Computed values

crystal  system  functional  remark  average Br nearest-neighbor distance [Å]  length of the shortest bond to bromine [Å]  d_max(Br–NN) [Å]  Br displacement from the substitutional site [Å]  mean undoped-host bond length at the substitution site [Å]
2H-CdSe (P6₃mc) doped with Br at 6.25% of the Se sites (1.1×10²¹ Br per cm³)  periodic array of neutral dopants, at the undoped r2SCAN+rVV10 lattice, site symmetry 3m  DFT (r2SCAN)  not checked against measurements  2.849  2.839  2.879  0.04  2.642